Computed values

Y2GeCl2 (R-3m, #166), 2D form, 2-layer-thick film by DFT (r2SCAN) -> calculated band gap 0.36 eV
Fe3Ni (R-3m), (0001) surface, 5.7 Å film by DFT-PBEsol -> calculated band gap 0.00 eV
NbVO5 (P21/m, #11) by HSE06+D3 -> calculated band gap 3.43 eV
SnGe8C (R3m, #160), (11-20) surface plane, 5.9 Å thick film by hybrid DFT (HSE06) -> calculated band gap 0.00 eV
Au5BiS4 (P-1, #2), (100) surface plane, 12.1 Å thick film by hybrid DFT (HSE06) -> calculated band gap 1.12 eV
YAsSe (Pnma, #62), (010) surface plane, 9.6 Å thick film by WC -> calculated band gap 0.00 eV
C40 NbSi2 (P6422) by DFT (LDA) -> calculated band gap 0.00 eV; vs experimental value: band gap 0 eV (a metal, no gap)
Y6SbTe3S2 (C2/m), (010) surface, 12.3 Å film by HISS -> calculated band gap 0.00 eV
SrYAuSe3 (P21/m, #11), (010) surface plane, 6.1 Å thick film by HSE12 -> calculated band gap 2.14 eV
Sr2Ca2Bi2S (I4/mmm, #139) by hybrid DFT (HSE06) -> calculated band gap 1.20 eV
LaRhPdSi2 (I-4m2, #119), (100) surface plane, 8.3 Å thick film by DFT (r2SCAN) -> calculated band gap 0.00 eV
Nb12Bi3Sb (Fm-3, #202) by MS2 -> calculated band gap 0.00 eV
Cs2OsO2Cl4 (I4/mmm, #139) by HISS -> calculated band gap 4.24 eV
BaCaTe4 (P4/nbm, #125), (100) surface plane, 10.3 Å thick film by r2SCAN+D3(BJ)-ATM -> calculated band gap 1.28 eV
Sn2CdHgS4 (P2/m) by vdW-DF-C09 -> calculated band gap 0.00 eV
GaAlB2P4 (Cm, #8), (010) surface plane, 5.2 Å thick film by hybrid DFT (HSE06) -> calculated band gap 0.42 eV
V4AuAlC2 (P-6m2, #187), (11-20) surface plane, 4.3 Å thick film by DFT-PBEsol -> calculated band gap 0.00 eV
Rb2NiH4, film with its surfaces parallel to the (100) planes, ~9 Å thick, indexed on the ordered crystal's axes by DFT-PBEsol -> calculated band gap 1.27 eV
RhPSe (P213, #198) by HSE03 -> calculated band gap 1.73 eV
CaZn2GaAl (Imm2, #44), (100) surface plane, 10.2 Å thick film by hybrid DFT (HSE06) -> calculated band gap 0.00 eV
HfTi2Ga2 (P4/mbm, #127) by r2SCAN+SOC -> calculated band gap 0.00 eV
CuGe3As4 (Pmn21, #31), (110) surface plane, 10.4 Å thick film by hybrid DFT (HSE06) -> calculated band gap 0.47 eV
Ta2Ru3IrAl2 (P4mm, #99), (110) surface plane, 6.5 Å thick film by DFT-PBEsol -> calculated band gap 0.00 eV
MgGaAs (C2, #5), (100) surface plane, 11.1 Å thick film by DFT (r2SCAN) -> calculated band gap 0.18 eV